Computed values

crystal; method; remark; result
tetragonal ZrAl3(001) contact on cubic CaS(100); r2SCAN+rVV10 with HSE06 band edges; this method failed a lab check: a barrier's change between two metals on one substrate; "n-SBH 0.954 eV; p-SBH 2.44 eV"
rhombohedral Ba2PCl(10-14) on top of cubic CdTe(100); r2SCAN+rVV10 with HSE06 band edges; -; "VBO (Ba2PCl − CdTe) -0.409 eV; CBO (Ba2PCl − CdTe) 0.115 eV"
tetragonal MnPd(001) covered by fcc Pt(100); r2SCAN+rVV10; -; "interfacial work of separation 6.13 J/m^2; shortest distance across the interface 2.64 Å; contact potential Vc 1.36 eV"
cubic YMg(111) covered by hexagonal Dy(0001); r2SCAN+rVV10; -; "interfacial work of separation 2.05 J/m^2; shortest distance across the interface 3.12 Å; contact potential Vc 0.593 eV"